Hf₄Zr₁₅N₂₀ (hafnium zirconium nitride) (P-3m1) by DFT-r2SCAN -> V/N 12.2 Å^3/atom
intermetallic Ni₂Cu₂Zn₃Sn (P-4m2) by DFT-HSE06 -> V/N 13.3 Å^3/atom